First-principles data

| Crystal | Space group | Case | Theory | Remark | Work function φ [eV] |
|---|---|---|---|---|---|
| BiIrO4 | - | film with its surfaces parallel to the (001) planes, about 7 Å thick, orientation given in the ordered crystal's axes, with arsenic in place of the outermost bismuth | GGA-PBEsol | - | 5.86 |
| V3Ti(0 0 1) surface | Cmcm, orthorhombic | 10.5 Å thick film | MVS | - | 4.69 |
| ZrRuFeSn | F-43m | (110) surface, 11.1 Å film | vdW-DF-cx | - | 4.31 |
| Cu4AuY5(1 1 0) surface | P4/mmm, tetragonal | 9.8 Å thick film | GGA-PBEsol | - | 3.28 |
| ScAu | Pm-3m | (110) surface, 19.0 Å film | HSEsol | - | 3.77 |
| ScPd | - | (110) film, about 9 Å thick, with Zr for the outermost Sc | GGA-PBEsol | - | 3.07 |
| BiInO2(11-20) surface | R-3m, rhombohedral | 8.4 Å thick film | HISS | - | 3.92 |
| FeHf4(1 0 0) surface | I4/m, tetragonal | 7.7 Å thick film | r²SCAN | - | 3.47 |
| Ti4RuAg | P4/mmm | (110) surface, 4.2 Å film | mBEEF | - | 4.06 |
| PdSbF6(0 0 1) surface | Fm-3m, cubic | 12.5 Å thick film | r²SCAN+SOC | - | 6.45 |
| GaRh2CaGe(1 0 0) surface | I4mm, tetragonal | 4.2 Å thick film | r²SCAN+SOC | - | 4.12 |
| PdMnTe4(0 1 0) surface | C2/m, monoclinic | 8.0 Å thick film | r²SCAN | - | 4.57 |
| SnAg2Y2(1 0 0) surface | P4/mbm, tetragonal | 11.4 Å thick film | GGA-PBEsol | - | 3.29 |
| Ta4CN3 | P-6m2 | (11-20) surface, 4.4 Å film | HSE | - | 4.15 |
| WMo2Si6 | Fmmm | (001) surface, 20.3 Å film | r²SCAN+SOC | - | 4.06 |
| AuCoHf2(1 0 0) surface | P21/m, monoclinic | 10.0 Å thick film | HISS | - | 4.37 |
| GaZnSr(11-20) surface | P63/mmc, hexagonal | 9.1 Å thick film | mBEEF | - | 3.46 |
| TaHfSi | - | film with its surfaces parallel to the (100) planes, about 11 Å thick, orientation given in the ordered crystal's axes, with molybdenum in place of the outermost tantalum | BEEF-vdW | - | 4.37 |
| W5Mo | C2/m | (100) surface, 14.2 Å film | r²SCAN | - | 4.16 |
| Co2Fe3Mn(0 1 0) surface | Cmmm, orthorhombic | 11.9 Å thick film | r²SCAN | - | 4.76 |
| Al3Rh2Nb | - | film with its surfaces parallel to the (110) planes, thickness ≈ 8 Å, indices referred to the ordered cell | HSE | - | 4.44 |
| Au2Zr | - | film with its surfaces parallel to the (100) planes, thickness of about 7 Å, with substitution of the outermost Au by Cu | HSE12s | doubtful | 3.62 |
| Ta3GeSi5 | - | film with its surfaces parallel to the (001) planes, thickness ≈ 13 Å, indexed as {0001} in the underlying hexagonal cell, Pt substituted for the outermost Si | r²SCAN+rVV10 | - | 4.96 |
| In5P4As | R-3m | (11-20) surface, 7.7 Å film | GGA-PBEsol | - | 4.79 |